| compound | symmetry | system | theory | remark | result |
|---|---|---|---|---|---|
| cubic scandium trialuminide (Al3Sc) | Pm-3m | V_Al–V_Sc complex | RPBE | the same calculation in r2SCAN missed its lab check on diffusion in compounds; a lower path may exist | activation energy for migration 1.67 eV; activation energy for diffusion (formation + migration), stoichiometric crystal at 300 °C 3.86 eV |
| Ti2N | P42/mnm | Mn migration by the vacancy mechanism, on Ti's site, paired with a vacancy of Ti | r2SCAN | not checked against measurements; activation energies built on it missed their lab check | activation energy for migration within the (001) plane 2.34 eV; Em (3D), upper bound 2.40 eV; E_saddle,max (solute hops) − E_min (solute–vacancy pair) 1.64 eV |
| NiAl | Pm-3m | W migration by the vacancy mechanism, on Al's site, paired with a vacancy of Al | PBEsol on r²SCAN geometries | not checked against measurements; activation energies built on it missed their lab check | activation energy for migration in three dimensions 2.68 eV; E_saddle,max (solute hops) − E_min (solute–vacancy pair) 2.68 eV |
| diamond-cubic Ge | Fd-3m | Ag migration by the interstitial mechanism, path: the lowest for long-range travel, charge +1 | PBEsol | - | activation energy for migration 0.26 eV |
| Cu surface vacancy at the fcc Cu (100) surface | - | ideal unreconstructed surface, larger cell, N_sites = 175 | PBEsol | the same calculation in r2SCAN missed its lab check on pure metals' adatoms | hopping barrier 0.49 eV |
| CuAu-type InGaAs2 | - | Cl hopping between interstitial positions, an ordered alloy, path: the lowest for long-range travel within one plane, charge +1 | HSE06 | not checked against measurements | activation energy for migration 1.20 eV |
| aluminum monovacancy on the mixed aluminum–zirconium termination of CrB-type ZrAl(001) | - | surface reconstruction not considered | PBEsol | the same calculation in r2SCAN missed its lab check on pure metals' adatoms; this ideal face wouldn't be stable in equilibrium | migration barrier along [100] 0.87 eV; Q∥ (E_f + Em) for diffusion parallel to [100], stoichiometric crystal at 300 °C 1.53 eV |
| the Si adatom on Si-terminated W5Si3-type W5Si3(101) | - | top atoms shifted to the lowest form found in the cut's own cell | PBEsol | the same calculation in r2SCAN missed its lab check on pure metals' adatoms; a lower form of the defect may exist | migration barrier along [-1-11] 1.27 eV; Q∥ (E_f + Em) for diffusion parallel to [-1-11], stoichiometric crystal at 300 °C 1.56 eV |
| tetragonal pentamolybdenum trisilicide (Mo5Si3) | I4/mcm | Si vacancy | PBEsol | the same calculation in r2SCAN missed its lab check on diffusion in compounds; a lower path may exist | migration barrier in the basal plane 5.73 eV; sum of defect formation energy and basal-plane migration barrier, stoichiometric crystal at 300 °C 7.41 eV |
| MnP-type NiSi | Pnma | Ru migration by the vacancy mechanism, path: the lowest for long-range travel along one line, on Ni's site, paired with a vacancy of Ni | PBEsol | not checked against measurements | activation energy for migration 2.90 eV |
| corundum (aluminum(III) oxide) | - | Ru hopping between interstitial positions, path: the lowest for long-range travel within one plane, charge +1 | r2SCAN | not checked against measurements | activation energy for migration 2.79 eV |
| Ta2N | P-31m | Li migration by the vacancy mechanism, on Ta's site, paired with a vacancy of Ta | RPBE on r²SCAN geometries | not checked against measurements; activation energies built on it missed their lab check | activation energy for migration within the (001) plane 3.43 eV; Em (3D), upper bound 3.85 eV; E_saddle,max (solute hops) − E_min (solute–vacancy pair) 1.31 eV |
| monoclinic indium gallium zinc oxide (InGaZnO4) | P2/m | Li hopping between interstitial positions, with its cations ordered, path: the lowest for long-range travel along one line, charge +1 | HSE06 | not checked against measurements | activation energy for migration 0.29 eV |
| diffusion of the Ir vacancy along the metastable form of the coincidence interface of IrAl(110) with O-terminated α-quartz SiO2(0001) | - | 10:6 lattice match, 0° rotation, strains of 1.4% and -0.6% in SiO2 | PBEsol | the same calculation in r2SCAN missed its lab check; an idealized interface; the clean interface may be only metastable | migration barrier along [001] 3.34 eV; migration barrier along [1-10] 2.46 eV; excess migration barrier over bulk for the easiest direction -2.11 eV; migration barrier in the easiest direction minus the bulk's, plus the segregation energy -3.03 eV |
| cubic zirconium(III) nitride (ZrN) | Fm-3m | vacancy-assisted Si migration, N-site substitutional–vacancy pair, vacancy also on the N site | HSE06 on r²SCAN geometries | not checked against measurements; a hybrid on so coarse a k-mesh is unreliable in a metal; activation energies built on it missed their lab check | activation energy for migration in three dimensions 3.38 eV; E_saddle,max (solute hops) − E_min (solute–vacancy pair) 3.38 eV |
| tetragonal tungsten silicide (WSi2) | I4/mmm | vacancy-assisted Ta migration, W-site substitutional–vacancy pair, vacancy also on the W site | r2SCAN | not checked against measurements; a structure wasn't relaxed in its final electronic state; an upper bound; activation energies built on it missed their lab check | activation energy for migration within the (001) plane 7.21 eV; Em (3D), upper bound 9.86 eV; E_saddle,max (solute hops) − E_min (solute–vacancy pair) 6.70 eV |